DFT results

Ag_Al in w-aluminum nitride (0 charge state, S = 1, near-C1 symmetry) was studied in DD-PBE0 on HSE06 geometries, where its total silver spin population equals 0.47 electrons, its total aluminum spin population equals 0.03 electrons and its total nitrogen spin population equals 1.50 electrons.

Within PBEsol on HSE06 geometries, Ag_i in α-alumina (q = 0, S = 1/2, approximately C3 symmetry) (remark: this charge is never the stable one) is found to have a total silver spin population of 0.17 electrons, a total aluminum spin population of 0.32 electrons and a total oxygen spin population of 0.51 electrons.

Within DD-PBE0 on HSE06 geometries, Ag_i in baddeleyite-type hafnium oxide (q = 0, S = 1/2, approximately C1 symmetry) (remark: this charge is never the stable one) is found to have a total silver spin population of 0.22 electrons, a total hafnium spin population of 0.38 electrons and a total oxygen spin population of 0.40 electrons.

The Ag_Zn–Sn_Zn complex in B4 zinc oxide (q = +2, S = 1/2, approximately C1 symmetry) was studied in r²SCAN on HSE06 geometries, where its total silver spin population equals 0.35 electrons, its total oxygen spin population equals 0.59 electrons, its total tin spin population equals 0.00 electrons and its total zinc spin population equals 0.06 electrons.